Calculated properties

When gamma-CuBr [F-43m] is calculated with PBE0, the computed minimum direct energy gap is 2.388 eV. In experiments on it, the band gap is 2.94 eV (298 K).
When a sheet of O3Br is calculated with HSE06@PBE, the valence band maximum below the vacuum level is 9.40 eV.
When CsAgFCl [P4/mmm] is calculated with PET-MAD-S 1.6 (machine-learned potential), the softest optical mode frequency at q = 0 (negative if unstable) is -147.9 cm^-1.
When H4FePtO4 [P2/m] (keeping the H4FeNiO4 lattice) is calculated with r²SCAN+rVV10, the density of electronic states g(E) within roughly 0.2 eV on either side of the Fermi level is 0.197 states/eV per atom, the spin polarisation near the Fermi level is -3.42 % and the maximum local spin moment is 3.466 μ_B.
When InGaAl2N4 [Cm] (+1% biaxial strain in the (001) plane) is calculated with SevenNet-0 (machine-learned potential), the V/N is 12.4 Å^3/atom.
When TeSe5 [P1] is calculated with PET-OMAD-S+D3(BJ) (machine-learned potential), the energy difference ΔE with respect to the C2 arrangement having 33% dissimilar-atom pairs is -8.267 meV/atom.
We ran GGA-PBE on Na3YBr6 [Fm-3m] (remark: doubtful: it includes the strain energy of another functional's geometry) and found that its formation enthalpy is -1.66 eV atom⁻¹.
We ran rev-vdW-DF2 on ordered MnSe0.5Te0.5 [P-6m2] (+1.6% biaxial (0001) strain at constant perpendicular cell length) and found that its total magnetic moment per atom is 0.00 μ_B/atom.
We ran PBE+D3(BJ) on GaB5N4P2 [Amm2] and found that its V/N is 12.0 Å^3/atom.
We ran r²SCAN on CsLuTi2O6 [Amm2] and found that its V/N is 12.8 Å^3/atom.
We ran LDA on CaTiO3 [Pnma] and found that its density ρ is 4.203 g/cc, its mean NN distance is 2.008 Å, its a-axis length is 5.398 Å, its length of lattice vector b is 7.527 Å, its c-axis length is 5.288 Å and its ⟨d_NN⟩ (Ti site, 6-fold coordination) is 1.939 Å. Measurements on CaTiO3 (Pnma) find a density of 4.1 g/cm³ (orthorhombic phase II, 298 K) and a = 3.81 Å (perovskite, idealised cubic cell, true symmetry lower, on the paper's own axes).
When InNO3 [R3m] is calculated with LAK, the directionally averaged hole effective mass (harmonic mean) is 1.481 mₑ.
When WMo2GeSi5 [Cm] is calculated with revTPSS (remark: doubtful: it includes the strain energy of another functional's geometry), the formation enthalpy is -0.54 eV atom⁻¹.
When Ca3AsSb [Pmm2] (+2% biaxial strain in the (001) plane) is calculated with GGA-PBE, the computed minimum direct energy gap is 0.815 eV.
We ran GGA-PBE on stannite Cu2HgSnSe4 and found that its density ρ is 6.173 g/cc, its mean NN distance is 2.502 Å, its a-axis length is 5.941 Å, its c-axis length is 11.62 Å and its ⟨d_NN⟩ (Se site, 4-fold coordination) is 2.560 Å. Experiment gives it a density of 6.514 g/cm³ (tetragonal, calculated from lattice parameters, X-ray) and a = 5.825 Å (tetragonal).
When ScGa2AlO6 [Cm] is calculated with GGA-PBEsol, the m_e* is 0.35 mₑ.